{"formula": "HfO2(-111) (monoclinic, hydroxylated, terminal OH 2.3/nm², bridging OH 2.3/nm²)", "case": "reaction C4H9S* → C4H8 + S* + H* at a full inhibitor layer of butanethiol (bound by BuSH + OH* → C4H9S* + H2O; 3.8 per nm²), 1.31 nm² cell", "xc": "r2SCAN+rVV10", "remark": "this method missed its lab check on layers' densities and losses", "activation barrier [eV]": 2.73, "ΔE_rxn to the adsorbed products [eV]": 1.94, "ΔE_rxn (separated products) [eV]": 2.58, "desorption energy of the gaseous by-product [eV]": 0.64}
{"formula": "clean TiN (100) facet", "case": "reaction C8H10N* + H2 → PhNMe2 + H* at a full inhibitor layer of N,N-dimethylaniline (bound by PhNMe2 → C8H10N* + ½ H2; 2.2 per nm²), 1.78 nm² cell", "xc": "optB88-vdW//r2SCAN+rVV10", "remark": "r2SCAN+rVV10 missed its lab check on layers' densities and losses", "reaction barrier from the adsorbed state [eV]": 0.78, "saddle-point energy relative to the isolated reactants [eV]": 0.68, "reaction energy with the products still adsorbed, referenced to the separated reactants [eV]": -0.22, "overall reaction energy, separated reactants to separated products [eV]": 1.41, "desorption energy of the gaseous by-product [eV]": 1.63}
{"formula": "β-Si3N4(0001) with 6.0 OH and 6.0 NH per nm², carrying the product of O-H* + Mo(MeCp)(CO)2(NO) → O-Mo(CO)2(NO)* + MeCpH", "case": "reaction Mo(CO)2(NO)* + H2 → Mo(CO)(NO)(H2)* + CO, 1.50 nm² cell", "xc": "r2SCAN+rVV10", "remark": "not checked against measurements; a higher saddle may lie on the way; the precursor's own reaction is doubtful; the saddle may be that of another motion; the slab has a lower form", "reaction barrier from the adsorbed state [eV]": 1.36, "saddle-point energy relative to the isolated reactants [eV]": 1.10}
{"formula": "Cl-terminated α-cristobalite SiO2(101) (4.9 Cl/nm²)", "case": "reaction MoOCl4 → MoOCl4* (with its Mo=O added across a bond of the surface's Si, which opens), 1.63 nm² cell", "xc": "HSE06-D3(BJ)//r2SCAN+rVV10", "remark": "r2SCAN+rVV10 missed its lab check on barriers", "reaction barrier from the adsorbed state [eV]": 2.41, "saddle-point energy relative to the isolated reactants [eV]": 1.81}
{"formula": "bare Ru(0001)", "case": "reaction C5H9O2* + H2O → tBuCOOH + OH* at a full inhibitor layer of pivalic acid (bound by tBuCOOH → C5H9O2* + ½ H2; 3.8 per nm²), 1.57 nm² cell", "xc": "r2SCAN+rVV10", "remark": "this method missed its lab check on layers' densities and losses", "reaction barrier from the adsorbed state [eV]": 0.86, "saddle-point energy relative to the isolated reactants [eV]": -0.24, "reaction energy with the products still adsorbed, referenced to the separated reactants [eV]": -0.24, "overall reaction energy, separated reactants to separated products [eV]": 1.08, "overall energy change from isolated reactants to isolated products (with annealing of the surface) [eV]": 0.81, "desorption energy of the gaseous by-product [eV]": 1.33}
{"formula": "H-terminated Ge(100)-(2×1), one H per surface dimer atom", "case": "reaction PCl3 → PCl2* + Cl*, 1.28 nm² cell", "xc": "rev-vdW-DF2//r2SCAN+rVV10", "remark": "r2SCAN+rVV10 missed its lab check on barriers; a structure isn't fully relaxed; an approximate top, which may be no true saddle; other bonds change too; the saddle may be that of another motion", "reaction barrier from the adsorbed state [eV]": 1.24, "saddle-point energy relative to the isolated reactants [eV]": 0.95}
{"formula": "H-passivated Si(110) with a single H bonded to every outermost Si atom", "case": "reaction Si-H* + Hf(NEtMe)4 → Si-Hf(NEtMe)3* + HNEtMe (Hf(NEtMe)4 = tetrakis(ethylmethylamido)hafnium), 1.25 nm² cell", "xc": "rev-vdW-DF2//r2SCAN+rVV10", "remark": "r2SCAN+rVV10 missed its lab check on barriers; a higher saddle may lie on the way; crowded by its periodic images", "reaction barrier from the adsorbed state [eV]": 0.72}
{"formula": "bare (110) face of tungsten", "case": "reaction [C8H18O3P]H* + MoCl5 → [C8H18O3P]MoCl4* + HCl at a full inhibitor layer of octylphosphonic acid (bound by OctPO3H2 → PC8H18O3* + ½ H2; 5.4 per nm²), 1.48 nm² cell", "xc": "r2SCAN+rVV10", "remark": "not checked against measurements; from a constrained structure, not a true saddle; the adsorbed precursor is ionized, so this holds only at about one per cell", "reaction barrier from the adsorbed state [eV]": 3.22}
{"formula": "theta-TaN(0001), NH-terminated, with NH filling all sites of the next N layer", "case": "reaction Mo(CO)6 → Mo(CO)5* + CO, 0.89 nm² cell", "xc": "optB88-vdW//r2SCAN+rVV10", "remark": "r2SCAN+rVV10 missed its lab check on barriers; a structure isn't fully relaxed; its electronic state is in doubt", "reaction barrier from the adsorbed state [eV]": 1.29, "saddle-point energy relative to the isolated reactants [eV]": 0.77}
{"formula": "bare (111) face of copper", "case": "reaction Ta(NtBu)(NMe2)3 → Ta(NtBu)(NMe2)2* + NMe2* (Ta(NtBu)(NMe2)3 = (tert-butylimido)tris(dimethylamido)tantalum), 1.48 nm² cell", "xc": "RPBE//r2SCAN+rVV10", "remark": "r2SCAN+rVV10 missed its lab check on barriers", "reaction barrier from the adsorbed state [eV]": 0.65, "saddle-point energy relative to the isolated reactants [eV]": 2.19}
{"formula": "Cu2O(100) with 5.6 bridging OH per nm² (a model of copper's native oxide), carrying the product of O-H* + Ru(EtCp)(NC4H4) → O-Ru(EtCp)* + pyrrole", "case": "reaction Ru(EtCp)* + H2 → RuH(EtCp)* + H* (with that H on an atom that held the fragment), 1.43 nm² cell", "xc": "HSE06-D3(BJ)//r2SCAN+rVV10", "remark": "not checked against measurements; a lower path may exist; the precursor's own reaction is doubtful", "reaction barrier from the adsorbed state [eV]": 0.79, "saddle-point energy relative to the isolated reactants [eV]": 0.65}
{"formula": "amorphous WO3 with 4.1 OH per nm² (a model of tungsten's native oxide), carrying the product of O-H* + Mo(MeCp)(CO)2(NO) → O-Mo(CO)2(NO)* + MeCpH", "case": "reaction Mo(CO)2(NO)* + H2 → Mo(CO)(NO)(H2)* + CO, 1.46 nm² cell", "xc": "rev-vdW-DF2//r2SCAN+rVV10", "remark": "not checked against measurements; an approximate top, which may be no true saddle; includes a rearrangement of the surface; one patch of a glass that a learned potential made; the precursor's own reaction is doubtful", "reaction barrier from the adsorbed state [eV]": 1.50}
{"formula": "amorphous MoO3, OH coverage 4.1 nm⁻² (native MoOx model)", "case": "reaction C6H11* + H2O → C6H12O + H* at a full inhibitor layer of 3-hexyne (bound by hexyne + H* → C6H11*; 2.7 per nm²), 1.46 nm² cell", "xc": "HSE06-D3(BJ)//r2SCAN+rVV10", "remark": "r2SCAN+rVV10 missed its lab check on layers' densities and losses; a higher saddle may lie on the way; an unconfirmed saddle; one patch of a glass that a learned potential made", "reaction barrier from the adsorbed state [eV]": 1.77, "saddle-point energy relative to the isolated reactants [eV]": 1.02}
{"formula": "a-Al2O3 with a surface OH coverage of 7.2 per nm²", "case": "reaction O-[C3H9Si]* + MoO2(acac)2 → O-MoO(acac)2(O[C3H9Si])* (MoO2(acac)2 = bis(acetylacetonato)dioxomolybdenum) at a full inhibitor layer of (dimethylamino)trimethylsilane (bound by SiMe3(NMe2) + H* → SiC3H9* + C2H7N; 2.7 per nm²), less one molecule per cell,, 1.11 nm² cell", "xc": "rev-vdW-DF2//r2SCAN+rVV10", "remark": "not checked against measurements; an unconfirmed saddle; crowded by its periodic images; one patch of a glass that a learned potential made; the slab has a lower form", "reaction barrier from the adsorbed state [eV]": 2.54}
{"formula": "bare CoSi2(111), ending in a Si-Co-Si trilayer", "case": "reaction C4H9S* → C4H8 + SH* at a full inhibitor layer of butanethiol (bound by BuSH → C4H9S* + H*; 3.6 per nm²), 1.10 nm² cell", "xc": "optB88-vdW//r2SCAN+rVV10", "remark": "r2SCAN+rVV10 missed its lab check on layers' densities and losses; a higher saddle may lie on the way; a structure isn't fully relaxed", "activation barrier [eV]": 1.35}